Computed values

| Crystal | Case | Functional | Remark | Result |
|---|---|---|---|---|
| bare RuAl(110) | surface Ru atom (bonded to 8 Al and 6 Ru; 2.1 Å below the surface's top heavy atom; one of 8 alike) | r2SCAN on r2SCAN+rVV10 geometries | - | ground-state Bader charge of Ru -1.96 e; net Bader charge of the core-ionized ruthenium atom, core-hole charge included -1.77 e |
| clean Ru(0001) | surface Ru atom (bonded to 9 Ru, and to F of the adsorbate; level with the adsorbate-free surface's top heavy atom; one of 4 alike) beside intact adsorbed MoF6, θ = 0.99 nm⁻² | r2SCAN on r2SCAN+rVV10 geometries | at best metastable, as a reacted form is lower | ground-state Bader charge of Ru 0.18 e; net Bader charge of the core-ionized ruthenium atom, core-hole charge included -0.11 e; range of initial-state Ru 3d5/2 core-level shifts among like atoms (max − min) 0.08 eV |